DFT results

We ran HSE06 hybrid DFT on the Ca$_\text{Ga}$-Sn$_\text{Ga}$ complex in gallium nitride GaN (charge +1, spin 1/2, about C1 symmetry, nucleus: Ca with 5 N at 2.19 to 2.96 Å, part of the defect, 2.24 Å from the atom with the most spin) and found that its quadrupole coupling constant e²qQ/h of ⁴³Ca is -2.94 MHz, its asymmetry parameter of the electric-field-gradient (EFG) tensor is 0.80, its N↑ − N↓ in the atom's Voronoi cell is 0.042 electrons, its local s-channel spin population (PAW-sphere projection) is 0.005 electrons, its net p-electron spin within the atom's projector augmented-wave sphere is 0.012 electrons and its N$_{d}$↑ − N$_{d}$↓ in the atom's PAW sphere is 0.027 electrons.

We ran r2SCAN on HSE06 geometries on the Ca$_\text{Al}$-Ca$_\text{Al}$ complex in sapphire (Al$_{2}$O$_{3}$) (charge -1, spin 1/2, about C1 symmetry, nucleus: Ca with 6 O at 2.08 to 2.34 Å, part of the defect, 2.12 Å from the atom with the most spin) and found that its quadrupole coupling constant e²qQ/h of ⁴³Ca is -4.90 MHz and its N↑ − N↓ in the atom's Voronoi cell is 0.017 electrons.

We ran HSE06 hybrid DFT on Ca on Ga's site next to Cl on O's site in beta-Ga2O3 [C2/m] (charge +2, spin 1, on the Ga site with 4 O at a mean 1.84 Å and the O site with 3 Ga at a mean 1.91 Å, about C1 symmetry, nucleus: Ca with 6 O at 2.11 to 2.58 Å and 1 Cl at 2.60 Å, part of the defect, 2.18 Å from the atom with the most spin) and found that its quadrupole coupling constant e²qQ/h of ⁴³Ca is -3.70 MHz, its asymmetry parameter of the electric-field-gradient (EFG) tensor is 0.59, its N↑ − N↓ in the atom's Voronoi cell is 0.010 electrons, its local s-channel spin population (PAW-sphere projection) is 0.002 electrons, its net p-electron spin within the atom's projector augmented-wave sphere is 0.004 electrons and its N$_{d}$↑ − N$_{d}$↓ in the atom's PAW sphere is 0.005 electrons.